First-principles data

Ga$_5$Al$_3$P$_6$As$_2$ in Cm, Zn$_{Al}$ defect (next to 3 As and 1 P), 1 in every 6 substituted; r2SCAN meta-GGA; lattice constant a 12.93 Å; lattice constant b 3.866 Å; lattice constant c 13.58 Å; mean distance from the doped site to its 4 nearest neighbours 2.412 Å; change in volume per atom -0.248 %